First-principles data

WSSe (P-3m1) was studied in SevenNet-l3i5+D3(BJ) (machine-learned potential), where its V/N equals 18.8 Å³/atom.
Nb₅HfN₆ (P6̄m2, hexagonal) was studied in PBE, where its formation energy per atom equals -1.41 eV atom⁻¹.
Al₂GaInO₆ (Cm, monoclinic) was studied in SevenNet-0 (machine-learned potential) (remark: without LO-TO splitting), where its highest-frequency Γ mode without LO–TO splitting equals 768 1/cm.
In2GaSb3 (P3m1) (-1% uniaxial strain along [0001]) was studied in PBEsol, where its a-axis lattice constant equals 4.528 Å, its unit cell dimension c equals 10.97 Å, its density equals 5.667 g/cm^3, its average distance from each atom to its closest neighbor equals 2.730 Å, its minimum first-shell coordination distance d_min of In equals 2.789 Å and its distance from indium to the furthest atom in its first coordination sphere equals 2.810 Å.